Computed values

Compound & Symmetry & Method & Compression modulus [GPa] \\
\hline
CuInSi2O6 & R32 & PBEsol & 245 \\
RuNiCuAl3 & Amm2 & MACE-MPA-0 (machine-learned potential) & 146 \\
AlB3P4 & Cm & PBEsol & 133 \\
HfCu2Zn & Fm-3m & PBEsol & 146 \\